## Au [Fm-3m], Sn on Au's site at the coherent twin boundary on (111), relative to its site in the bulk
RPBE on rescaled r2SCAN geometries (VASP) results
remark: not checked against measurements
relative energy of the site with local hexagonal stacking at a distance of 0.0 Å from the middle of the fault: -0.039 eV
segregation energy in a cubic-stacked layer 2.4 Å from the fault centre: -0.026 eV